Computed values

Formula, Symmetry, Case, Theory, Remark, Configurational energy relative to the ordered Cmm2 structure containing 50% unlike pairs [meV/atom]
W2NbTaSi8, "Cmmm, #65", Cmmm order with 50% unlike pairs, LAK, doubtful: it includes the strain energy of another functional's geometry, 2.728